Calculations on the gas-phase dissociative ionization e⁻ + RuCpEt(CO) → RuCpEt⁺ + CO + 2 e⁻ with r2SCAN-D4//ωB97X-D3(BJ) (remark: not checked against measurements) yield a thermodynamic threshold energy at 0 K of 8.97 eV.
Calculations on cubic intermetallic NiAl in Pm-3m (uniaxial tension along [111] superimposed on a constant hydrostatic pressure of 4 GPa, other stress components relaxed, stress and strain relative to the hydrostatic state) with DFT-r2SCAN yield an interatomic distance of the most elongated Ni-Al neighbor pair at 0% strain in tension of 2.460 Å, an interatomic distance of the most elongated Ni-Al neighbor pair at 1% strain in tension of 2.484 Å, an interatomic distance of the most elongated Ni-Al neighbor pair at 2.5% strain in tension of 2.521 Å, an interatomic distance of the most elongated Ni-Al neighbor pair at 5% strain in tension of 2.583 Å, an interatomic distance of the most elongated Ni-Al neighbor pair at 7.5% strain in tension of 2.644 Å and an interatomic distance of the most elongated Ni-Al neighbor pair at 10% strain in tension of 2.706 Å.